Simulation summary

Formula; Symmetry; Case; Theory; Remark; Result; observed
Mn3Ni3Sn2; Amm2; -; vdW-DF-C09; doubtful: it includes the strain energy of another functional's geometry; heat of formation 0.05 eV/atom; -
rock-salt PbTe; Fm-3m; +1.5% uniaxial strain along [001]; GW (G₀W₀@PBE); -; computed smallest valence-to-conduction band gap at the same k-point 1.163 eV; unstrained PbTe (rocksalt, Fm-3m): smallest direct gap 0.32 eV (300 K)